Calculated properties

Cl incorporated on the S sublattice (Cl_{S}) (site 1 of 2) in Pb7S3Se4 (C2/m) (1 in 9) was studied in r²SCAN, where its substitution energy equals -0.16 eV. Within AM05, Ru incorporated on the Zn sublattice (Ru_{Zn}) in Zn2SiO4-II (1 in 16) (remark: doubtful: it includes the strain energy of another functional's geometry) is found to have a substitution energy of 5.36 eV. In incorporated on the Si sublattice (In_{Si}) in FeSi (Pm-3m) (1 in 16) was studied in AM05 (remark: doubtful: it includes the strain energy of another functional's geometry), where its substitution energy equals 3.02 eV. Within r²SCAN, Ga incorporated on the Te sublattice (Ga_{Te}) in a sheet of TeSe2 (1 in 16) is found to have a substitution energy of -0.97 eV. Within r²SCAN, In incorporated on the Ga sublattice (In_{Ga}) (site 2 of 3) in Ga6AlSb7 (Imm2) (1 in 12) is found to have a substitution energy of 0.09 eV. Within GGA-PBEsol, S incorporated on the O sublattice (S_{O}) (site 2 of 3) in Ru2O5 (C2/c) (1 in 20) is found to have a substitution energy of 1.31 eV. Within r²SCAN, Mn incorporated on the Nb sublattice (Mn_{Nb}) in NbS (P-3m1) (1 in 18) (remark: doubtful: it includes the strain energy of another functional's geometry) is found to have a substitution energy of 0.35 eV. Within r²SCAN+D3(BJ), P incorporated on the Se sublattice (P_{Se}) (site 1 of 2) in Mo2S3Se (R3m) (1 in 6) is found to have a substitution energy of 1.33 eV.